Task: estimate the AM05 result for ordered Ba0.5Sr0.5ZrO3 [Amm2, orthorhombic] (+2.4% uniaxial strain along [001]).
Answer: hole eff. mass (directional harmonic avg.) 1.429 m0

Task: estimate the DFT (PBE) result for cubic HfO2 [Fm-3m].
Answer: hole eff. mass (directional harmonic avg.) 0.736 m0

Q: What does DFT (PBE) give for the lanthanum scandium gallium oxide La2ScGaO6 [P4/mmm, tetragonal] (remark: doubtful)?
A: The hole eff. mass (directional harmonic avg.) is 0.797 m0.

Q: What does r2SCAN meta-GGA give for PbTiO3 [Imma] (remark: doubtful)?
A: The hole eff. mass (directional harmonic avg.) is 0.464 m0.

Task: estimate the DFT (PBE) result for MgZnCr2O8 [P2] (remark: doubtful).
Answer: hole eff. mass (directional harmonic avg.) 1.039 m0

Q: What does GLLB-SC give for ordered Si0.5Ge0.5 [C2/m, monoclinic] (+1.5% biaxial strain in the (100) plane)?
A: The hole eff. mass (directional harmonic avg.) is 0.136 m0.

Q: What does WC give for ordered Mg0.5Cd0.25Zn0.25O [R3m, rhombohedral]?
A: The hole eff. mass (directional harmonic avg.) is 1.166 m0.

Q: What does PBE+D4 give for BaBiO2Cl [Cmcm, orthorhombic] (+2% biaxial strain in the (001) plane)?
A: The hole eff. mass (directional harmonic avg.) is 2.801 m0.

Q: What does RPBE give for In5AlP6 [Cm] (+3% uniaxial strain along [001], other dimensions held)?
A: The hole eff. mass (directional harmonic avg.) is 0.170 m0.

Q: What does DFT (PBE) give for ordered Sn0.5Ge0.25Si0.25O2 [Imm2, orthorhombic] (-3.6% biaxial strain in the (001) plane)?
A: The hole eff. mass (directional harmonic avg.) is 1.332 m0, the strain energy per atom is 28.57 meV/atom and the average in-plane normal stress (+ tensile, − compressive) is -12.29 GPa.

Q: What does DFT-LDA give for anatase-type zirconia [I41/amd, tetragonal] (-2% biaxial strain in the (110) plane) (remark: doubtful)?
A: The hole eff. mass (directional harmonic avg.) is 1.645 m0.

Task: estimate the DFT (PBEsol) result for a two-dimensional (2D) nanosheet of HfSn3Se6S2 (+0.75% biaxial strain in its plane) (remark: doubtful: the gap is so narrow that the bands may be inverted).
Answer: hole eff. mass (directional harmonic avg.) 0.450 m0